compound & method & remark & result \\
\hline
BaY in contact with a-ZrO$_2$ & DFT (r2SCAN) & a learned potential made the glass; this method failed a lab check: effective work function on HfO₂ & EWF 3.49 eV \\
film of fluorite CaF$_2$(110) on cubic ZnSe(110) & r2SCAN+rVV10 & - & separation work 0.720 J/m^2; shortest interfacial contact distance 2.05 Å; interface dipole potential -1.99 eV \\
cubic NaCl(100)/hexagonal BN(0001) interface & r2SCAN+rVV10 with HSE06 band edges & - & ΔE$_v$ (NaCl relative to BN) -0.685 eV; ΔE$_c$ (NaCl relative to BN) 0.483 eV \\
rhombohedral AlF$_3$(10$\bar{1}$4)/cubic KZnF$_3$(110) interface & r2SCAN+rVV10 with HSE06 band edges & - & ΔE$_v$ (AlF$_3$ relative to KZnF$_3$) -2.06 eV; ΔE$_c$ (AlF$_3$ relative to KZnF$_3$) 2.31 eV \\
fcc Ni(100)/tetragonal SnF$_4$(001) stack & r2SCAN+rVV10 with HSE06 band edges & this method failed a lab check: a barrier's change between two metals on one substrate & n-type Schottky barrier 0.0359 eV; p-type Schottky barrier 5.51 eV \\
Fm-3m Li2O(111) on P-3m1 Ba5Nb4O15(0001) & r2SCAN+rVV10 with HSE06 band edges & - & ΔE$_v$ (Li$_2$O relative to Ba$_5$Nb$_4$O$_{15}$) 1.78 eV; ΔE$_c$ (Li$_2$O relative to Ba$_5$Nb$_4$O$_{15}$) 4.35 eV \\
film of rock-salt LiI(110) on chalcopyrite CuInTe$_2$(110), coincidence cell 2 & r2SCAN+rVV10 & - & separation work 0.517 J/m^2; shortest interfacial contact distance 2.78 Å; interface dipole potential -0.170 eV \\
TiO$_2$(101) (I4$_1$/amd)/tetragonal K$_2$HgO$_2$(110) interface & r2SCAN+rVV10 with HSE06 band edges & - & ΔE$_v$ (TiO$_2$ relative to K$_2$HgO$_2$) -0.380 eV; ΔE$_c$ (TiO$_2$ relative to K$_2$HgO$_2$) -0.0744 eV \\
film of hexagonal Co(10$\bar{1}$1) on cubic Th$_3$P$_4$(110) & r2SCAN+rVV10 & this method failed a lab check: work of separation & separation work 3.00 J/m^2 \\
tetragonal PbClF(001)/cubic PtP$_2$(100) interface & r2SCAN+rVV10 with HSE06 band edges & - & ΔE$_v$ (PbClF relative to PtP$_2$) -2.25 eV; ΔE$_c$ (PbClF relative to PtP$_2$) 0.283 eV \\
cubic ZnS(110)/orthorhombic Ta$_3$N$_5$(001) interface, coincidence cell 2 & r2SCAN+rVV10 with HSE06 band edges & - & ΔE$_v$ (ZnS relative to Ta$_3$N$_5$) -0.381 eV; ΔE$_c$ (ZnS relative to Ta$_3$N$_5$) 0.788 eV \\
1L-ZrSe$_2$/1L-W$_{0.5}$Mo$_{0.5}$Te$_2$ & r2SCAN+rVV10 with HSE06 band edges & unreliable, as it has next to no gap; this method failed a lab check: barrier for holes & ΔE$_v$ (W0.5Mo0.5Te2 relative to ZrSe2) 0.924 eV \\